r²SCAN run on Sr2YTaO6 in P21/c, partner: Al(001), face: (1 1 -1) finished: work of adhesion to Al(001) by r2SCAN = 0.97 J/m²
r²SCAN run on Nb4O5 in Cmmm, partner: Al(001), face: (1 0 0) finished: work of adhesion to Al(001) by r2SCAN = 1.79 J/m²
r²SCAN run on YCu4Al2 in I4/mmm, partner: Al(001), face: (1 1 0) finished: work of adhesion to Al(001) by r2SCAN = 2.35 J/m², wetting ratio with Al(001) by r2SCAN = 1.093
r²SCAN run on orthorhombic TbMnSi2 in Cmcm, No. 63, partner: Al(001), face: (0 1 0) finished: work of adhesion to Al(001) by r2SCAN = 1.68 J/m², wetting ratio with Al(001) by r2SCAN = 0.783
r²SCAN run on tetragonal Sc3MgIn4 in I4/mmm, No. 139 finished: work of adhesion to Al(001) by r2SCAN = 2.15 J/m², wetting ratio with Al(001) by r2SCAN = 1.001
r²SCAN run on monoclinic Sc3MgIn2 in C2/m, No. 12 finished: work of adhesion to Al(001) by r2SCAN = 1.96 J/m², energy of the interface with Al(001) by r2SCAN = 0.26 J/m², wetting ratio with Al(001) by r2SCAN = 0.912
r²SCAN run on orthorhombic ErYAl2O6 in Pmc21, No. 26 finished: work of adhesion to Al(001) by r2SCAN = 1.14 J/m², energy of the interface with Al(001) by r2SCAN = 1.77 J/m², wetting ratio with Al(001) by r2SCAN = 0.53
r²SCAN run on monoclinic EuOsSi2 in P21/m, No. 11, partner: Al(001), face: (0 0 1) finished: work of adhesion to Al(001) by r2SCAN = 2.01 J/m², wetting ratio with Al(001) by r2SCAN = 0.938, energy of the interface with Al(001) by r2SCAN = 0.37 J/m²